DFT results

A freestanding sheet of In₆Te₃SeS₂ was studied in MACE-MPA-0+D3(BJ) (machine-learned potential), where its energy of mixing from In2TeSe and In2TeS as such sheets equals 1.154 meV/atom. Within r²SCAN, a freestanding sheet of In₆Te₃Se₂S is found to have an energy of mixing from In2TeSe and In2TeS as such sheets of -1.451 meV/atom.